Computed values

1. loss of one H atom from adsorbed CHCOH to the Ru(10-11) surface, leaving CCOH* and H*: harmonic transition-state theory on optB88-vdW//rev-vdW-DF2 (remark: the same calculation in rev-vdW-DF2 missed its lab check on barriers) log10 of the forward rate constant in s⁻¹ (200 °C) 6.1, log10 of the forward rate constant in s⁻¹ (300 °C) 7.4, log10 of the forward rate constant in s⁻¹ (400 °C) 8.3, log10 of the backward rate constant in s⁻¹ (300 °C, per site at unit coverages) 6.1, log10 of the reaction probability per collision from the gas (300 °C) 0.0
2. w-AlN, complex formed by B incorporated on the Al sublattice and a N monovacancy (B_Al–V_N), charge -1: r2SCAN (remark: such values missed their lab check, which had only other elements) initial-state Al 2p binding-energy shift from the perfect crystal (one atom 3.6 Å from the defect's centre, the higher in value of 2 sorts there) -0.89 eV, initial-state Al 2p binding-energy shift from the perfect crystal (one atom 3.9 Å from the defect's centre) -0.28 eV, initial-state Al 2p binding-energy shift from the perfect crystal (one atom 4.2 Å from the defect's centre) -0.91 eV
3. Pca2₁ Hf₀.₅Zr₀.₅O₂ with 6.25% Lu on cation sites, compensated by vacancies on 1.56% of O sites, (111) film at -2% biaxial strain, one quasi-random Hf15Zr15Lu2O63 cell, single domain, axis 1 the long one and 3 along the polarization as counted from fluorite: r2SCAN (remark: not checked against measurements) piezoelectric constant e33 -1.46 C/m², piezoelectric constant e31 -0.97 C/m², piezoelectric constant e32 -1.55 C/m², piezoelectric constant e15 -0.11 C/m², piezoelectric constant e24 0.73 C/m²
4. 4H-SiC(0001), with one OH on each top Si atom, reaction O-H* + MoO2Cl2 → O-MoO2Cl* + HCl (first ligand exchange), 0.98 nm² cell: transition-state theory on r²SCAN+rVV10 (remark: this method missed its lab check on barriers; a higher saddle may lie on the way; on the hexagonally stacked one of this polytype's two terraces) log10 of the rate constant of crossing the barrier in s⁻¹ (from the adsorbed state, 300 °C) 5.3, log10 of the rate constant of crossing the barrier in s⁻¹ (from the adsorbed state, 400 °C) 6.0